MS0 run on monoclinic barium indium tantalum oxide (BaInTaO5) in C2/c, V_Ba[0] defect, pure-element reservoirs, 32-atom supercell (remark: doubtful: it includes the strain energy of another functional's geometry) finished: ΔEf = 9.26 eV
r2SCAN run on monoclinic InGaAl4N2P4 in Cm finished: atomic volume = 17.5 Å³ per atom
PET-OMat-S (machine-learned potential) run on tetragonal ZnAl3 intermetallic in P4/mmm, (110) surface, 4.0 Å thick layer finished: surface formation energy = 0.91 J/m2
HISS run on orthorhombic In4Te3S in Fmm2 finished: CBM effective mass = 0.43 mₑ
LDA run on monoclinic Ga3PAs2 in Pm, P_i[0] defect, periodic cell with 24 atoms finished: calculated HOMO-LUMO energy gap ΔEHL = 0.000 eV
r2SCAN+rVV10 run on tetragonal cobalt copper silicide (Co2CuSi2) in P4/mbm finished: DOS near EF (about ±0.4 eV) = 0.314 states/eV per atom
GAM run on tetragonal hafnium cobalt germanide (HfCo4Ge6) in I-42m, (001) surface, 12.8 Å thick layer (remark: doubtful: it includes the strain energy of another functional's geometry) finished: surface formation energy = 1.02 J/m2
mBEEF run on monoclinic Hg3STe2 in C2, Sb_Te defect, 1/8 substitution (remark: doubtful: it includes the strain energy of another functional's geometry) finished: substitutional energy = 1.10 eV
mTASK run on Na4Cd4As3P in P-43m finished: direction-averaged hole mass mh (harmonic mean) = 0.160 mₑ
HSE06 run on tetragonal Sr2MnO3Cl(100) surface in P4/nmm, 3.9 Å thick layer finished: net spin moment = 0.57 Bohr magnetons per atom
r2SCAN run on cubic silver vanadium telluride (Ag3VTe4) in P-43m, Bi_Te defect, 6.25% Bi doping finished: calculated maximum gap around the Fermi energy = 0.420 eV, calculated HOMO-LUMO energy gap ΔEHL = 0.000 eV
r2SCAN run on Zr3Mn3Ge2Si, (10-10) film, about 11 Å thick (on the ordered crystal's own axes), with Sn for the outermost Ge finished: net spin moment = 0.82 Bohr magnetons per atom
r2SCAN+rVV10 run on monoclinic nickel gallium sulfide (Ni2GaS3) in Cc, (010) surface, 16.2 Å thick layer finished: DOS near EF (about ±0.2 eV) = 0.711 states/eV per atom
LDA run on orthorhombic Li4Ba2AsP3 in Amm2 finished: atomic volume = 19.2 Å³ per atom
LDA run on VMo3 in Fm-3m, (110) surface, 6.5 Å film (remark: doubtful) finished: DOS near EF (about ±0.2 eV) = 1.208 states/eV per atom
HSE06 run on tetragonal Sr2PdAg intermetallic in P4/mmm (remark: doubtful: it includes the strain energy of another functional's geometry) finished: formation energy = -0.44 eV/atom